Calculated properties

LiSrVF6 in P312, trigonal
functional: r2SCAN+U
volume: 14 Å3/atom